| compound | symmetry | case | method | remark | E_surf [J m-2] | measured |
|---|---|---|---|---|---|---|
| VRuSi | F4̄3m, #216 | (110) surface plane, 8.0 Å film | PET-OMat-S (machine-learned potential) | - | 1.77 | - |
| Na₆PbO₅ | I4mm, #107 | (100) surface plane, 11.7 Å film | DFT (PBE) | - | 0.77 | - |
| ZrTiGe₂Si₂ | C2, #5 | (100) surface plane, 10.9 Å film | optB86b-vdW | doubtful: it includes the strain energy of another functional's geometry | 1.75 | - |
| ordered Ga₀.₅Al₀.₅N | P3m1, #156 | (112̄0) surface plane, 7.9 Å film | PBEsol+D3 | doubtful: it includes the strain energy of another functional's geometry | 2.53 | - |
| Al₂NP | P3m1, #156 | (112̄0) surface plane, 5.2 Å film | DFT-LDA | doubtful: it includes the strain energy of another functional's geometry | 1.00 | - |
| AuCu₃Sn₄ | P3̄m1, #164 | (101̄0) surface plane, 10.8 Å film | SevenNet-l3i5 (machine-learned potential) | - | 0.53 | - |
| trigonal Te | P3₁21, #152 | (0001) surface plane, 11.9 Å film | CHGNet 0.3.0+D3(BJ) (machine-learned potential) | - | 0.19 | - |
| CoAl₃ | Pm3̄m, #221 | (111) surface plane, 10.9 Å film | DFT (PBE) | doubtful: it includes the strain energy of another functional's geometry | 0.76 | - |
| CuO | P42/mmc | (101) surface, 10.1 Å film | r2SCAN+D3(BJ) | doubtful: it includes the strain energy of another functional's geometry | 1.05 | - |
| L12 NbCo₃ | - | (111) surface plane, 10.3 Å film | vdW-DF-cx | doubtful: it includes the strain energy of another functional's geometry | 3.29 | - |
| PtNiAl₂ | Pmn2₁, #31 | (100) surface plane, 4.1 Å film | SevenNet-0 (machine-learned potential) | - | 1.65 | - |
| HfMoN₂ | P6̄m2, #187 | (112̄0) surface plane, 7.3 Å film | r2SCAN meta-GGA | - | 2.38 | - |
| MnNiTe₂ | P3̄m1, #164 | (101̄0) surface plane, 13.9 Å film | MACE-MPA-0 (machine-learned potential) | - | 0.23 | - |
| ordered Nb₀.₅Ta₀.₅Mo | Fm3̄m, #225 | (110) surface plane, 9.0 Å film | DFT-LDA | doubtful: it includes the strain energy of another functional's geometry | 3.00 | - |
| B33 HfNi | Cmcm | (010) surface, 9.7 Å film | DFT (PBEsol) | - | 1.89 | - |
| Cd4S2SeTe | Cm | (010) surface, 8.6 Å film | PET-OMat-S+D3(BJ) (machine-learned potential) | - | 0.39 | - |
| NiAl3 | Pnma | (010) surface, 11.1 Å film | PET-OMat-S (machine-learned potential) | - | 1.44 | - |
| Fe₂S₃ | R3̄c, #167 | (0001) surface plane, 7.0 Å film | SevenNet-0 (machine-learned potential) | - | 0.29 | - |
| AlIn₂Ga₃As₆ | P31m, #157 | (101̄0) surface plane, 18.4 Å film | RPBE | doubtful: it includes the strain energy of another functional's geometry | 0.35 | - |
| Hf₂NbN₃ | Immm, #71 | (001) surface plane, 19.0 Å film | revPBE | doubtful: it includes the strain energy of another functional's geometry | 2.55 | - |
| TaAl₁₂ | Im3̄, #204 | (001) surface plane, 7.7 Å film | DFT (PBE) | - | 1.03 | - |
| Li₂MnCoAs₂ | P4̄m2, #115 | (001) surface plane, 12.4 Å film | DFT (PBE) | doubtful | 0.33 | - |
| ordered Ga₀.₂Al₀.₈As | Imm2, #44 | (100) surface plane, 4.0 Å film | CHGNet 0.3.0+D3(BJ) (machine-learned potential) | - | 0.66 | - |
| SnGeSSe | R3m, #160 | (112̄0) surface plane, 4.0 Å film | PET-MAD-S 1.6 (machine-learned potential) | - | 0.21 | - |
| Al2CTe | R3m | (11-20) surface, 3.6 Å film | PET-OMat-S (machine-learned potential) | - | 0.40 | - |
| wurtzite InSb | - | (112̄0) surface plane, 9.2 Å film | DFT (PBEsol) | - | 0.38 | - |
| TlNaF₂ | R3̄m, #166 | (112̄0) surface plane, 5.2 Å film | DFT (PBEsol) | - | 0.38 | - |
| NaCl-type NaBr | - | (001) surface plane, 8.9 Å film | DFT (PBE) | doubtful: it includes the strain energy of another functional's geometry | 0.11 | surface energy = 0.178 J/m² ((001) face, extrapolated to 0 K, cleavage or contact angle) |
| WC-type NbN | - | (112̄0) surface plane, 8.9 Å film | DFT-LDA | doubtful: it includes the strain energy of another functional's geometry | 3.35 | - |
| Co₂HfSi₂ | I4/mmm, #139 | (100) surface plane, 7.5 Å film | DFT (PBE) | - | 2.57 | - |
| TiMoSi₂ | P6̄m2, #187 | (010) surface plane, 4.4 Å film | DFT-LDA | doubtful: it includes the strain energy of another functional's geometry | 2.33 | - |
| Al₂O₃ | P3₁21, #152 | (0001) surface plane, 11.0 Å film | PET-OMAD-S (machine-learned potential) | - | 1.48 | Al2O3 (phase not stated): mean surface energy = 0.905 J/m² (face) |